DFT results

With HISS, we obtain for oxygen interstitial near the interface between monoclinic HfO2(001) and amorphous SiO2 (5.5 Å into the amorphous SiO2 from interface 1, bonded to 1 O at charge +2, bonded to 2 Si at charge -2) (remark: one site in one model; includes a wider rearrangement of the stack; the defect moves or rebonds away from this site; not converged with the cell's size; its depth differs with its charge; the same calculation in HSE06 missed its lab check) a (+2/-2) charge transition level above the VBM of monoclinic HfO2 of 2.59 eV.